Task: estimate the r²SCAN result for an O atom (bonded to 1 Ga and 3 Zn; 2.85 Å from the defect) at an O vacancy (charge +2; the missing O was bonded to 3 In and 1 Ga; nearest metals In at 2.2 Å, Ga at 2.4 Å, In at 2.4 Å, In at 2.6 Å and Ga at 3.4 Å) in amorphous InGaZnO4 (remark: not checked against measurements; a learned potential made the glass; without the cell's charged background, about 0.2 eV higher per unit of positive charge; with the core hole its sign may differ).
Answer: O 1s XPS binding energy shift (initial-state approximation) referenced to the mean of all O sites in the defect-free film 0.45 eV and change in the atom's initial-state O 1s binding energy on introducing the defect -0.01 eV

Q: What does r²SCAN give for an O atom (neighbours Zn at 1.96 Å (which has 4 O), In at 1.99 Å (4 O), In at 2.07 Å (5 O)) in a-In–Ga–Zn–O with cation ratio In:Ga:Zn = 3:2:1 (defect-free, quenched sample 2) (remark: not checked against measurements; a learned potential made the glass)?
A: The O 1s XPS binding energy shift (initial-state approximation) referenced to the mean of all O sites in the defect-free film is 0.03 eV.

Q: What does r²SCAN give for an O atom (bonded to 4 In; 3.09 Å from the defect) at an O vacancy (charge 0; the missing O was bonded to 3 In and 1 Zn; nearest metals In at 1.8 Å, Zn at 2.4 Å, In at 2.6 Å, In at 2.7 Å and In at 3.0 Å) in non-crystalline In-Zn oxide of metal composition In:Zn = 5:1 (remark: not checked against measurements; a learned potential made the glass; it may ionize in a larger cell; with the core hole its sign may differ)?
A: The O 1s XPS binding energy shift (initial-state approximation) referenced to the mean of all O sites in the defect-free film is 0.00 eV and the change in the atom's initial-state O 1s binding energy on introducing the defect is 0.11 eV.

Q: What does r²SCAN give for an O atom (bonded to 1 In, 2 Ga and 1 Zn; 3.95 Å from the defect) at interstitial H (charge +1; as a hydroxyl; nearest metals In at 2.5 Å, In at 2.7 Å, Ga at 3.0 Å, In at 3.2 Å and In at 3.3 Å) in a-In–Ga–Zn–O with cation ratio In:Ga:Zn = 1:4:1 (remark: not checked against measurements; a learned potential made the glass; without the cell's charged background, about 0.2 eV higher per unit of positive charge; with the core hole its sign may differ)?
A: The O 1s XPS binding energy shift (initial-state approximation) referenced to the mean of all O sites in the defect-free film is -0.17 eV and the change in the atom's initial-state O 1s binding energy on introducing the defect is 0.09 eV.